Q: What does r2SCAN+rVV10 give for Pca2₁ HfO2 (ε_xx = ε_yy = -3% referred to the polar phase's (111) plane, this phase's own lowest-energy orientation) (remark: not checked against measurements)?
A: The shortest edge of the pseudocubic cell is 4.973 Å, the middle edge of the pseudocubic cell is 4.990 Å and the longest edge of the pseudocubic cell is 5.161 Å.

Task: estimate the DFT (LDA) result for Mg-substituted Pbca HfO2 (antipolar orthorhombic), Mg/(all cations) = 3.12%, compensating O vacancy site fraction = 1.56% (Hf31MgO63 SQS supercell, one configuration, matched to the polar phase's (001) plane at -3% biaxial strain, own lowest-energy orientation) (remark: not checked against measurements).
Answer: shortest edge of the pseudocubic cell 4.826 Å, middle edge of the pseudocubic cell 5.019 Å and longest edge of the pseudocubic cell 5.219 Å

Task: estimate the DFT (r2SCAN) result for the P21/c monoclinic phase of Hf0.5Zr0.5O2 with Ge dopants occupying 6.25% of cation sites (Hf15Zr15Ge2O64 SQS supercell, one configuration, matched to the polar phase's (001) plane at -3% biaxial strain, own lowest-energy orientation) (remark: not checked against measurements).
Answer: shortest edge of the pseudocubic cell 4.878 Å, middle edge of the pseudocubic cell 5.143 Å and longest edge of the pseudocubic cell 5.416 Å

Q: What does r2SCAN+rVV10 give for tetragonal (P42/nmc) Hf0.5Zr0.5O2 with Sr on 6.25% of the cation sites and compensating vacancies on 3.12% of the O sites (clamped to the polar phase's (111) plane at +2% biaxial strain, in its own lowest orientation, one quasi-random Hf15Zr15Sr2O62 cell) (remark: not checked against measurements; the tetragonal cell is distorted, and is tetragonal only on average)?
A: The shortest edge of the pseudocubic cell is 5.117 Å, the middle edge of the pseudocubic cell is 5.182 Å and the longest edge of the pseudocubic cell is 5.188 Å.

Q: What does DFT (LDA) give for Al-substituted Pbca ZrO2 (antipolar orthorhombic), Al/(all cations) = 18.8%, compensating O vacancy site fraction = 4.69% (fully relaxed, single Zr26Al6O61 SQS) (remark: not checked against measurements)?
A: The shortest edge of the pseudocubic cell is 4.958 Å, the middle edge of the pseudocubic cell is 4.986 Å and the longest edge of the pseudocubic cell is 5.106 Å.

Task: estimate the DFT (LDA) result for defective monoclinic Hf0.75Zr0.25O2 (P21/c) containing non-charge-compensated O vacancies, 4.69% of O sites (fully relaxed, single Hf24Zr8O61 SQS) (remark: not checked against measurements).
Answer: shortest edge of the pseudocubic cell 5.047 Å, middle edge of the pseudocubic cell 5.157 Å and longest edge of the pseudocubic cell 5.187 Å

Task: estimate the DFT (PBEsol) result for antipolar orthorhombic (Pbca) HfO2 with Ca on 3.12% of the cation sites and compensating vacancies on 1.56% of the O sites (clamped to the polar phase's (001) plane at -1% biaxial strain, in its own lowest orientation, one quasi-random Hf31CaO63 cell) (remark: not checked against measurements).
Answer: shortest edge of the pseudocubic cell 4.971 Å, middle edge of the pseudocubic cell 5.091 Å and longest edge of the pseudocubic cell 5.180 Å

Task: estimate the hybrid DFT (HSE06) result for monoclinic (P21/c) HfO2 with Nd on 12.5% of the cation sites and compensating vacancies on 3.12% of the O sites (stress-free, one quasi-random Hf28Nd4O62 cell) (remark: not checked against measurements).
Answer: shortest edge of the pseudocubic cell 5.193 Å, middle edge of the pseudocubic cell 5.224 Å and longest edge of the pseudocubic cell 5.348 Å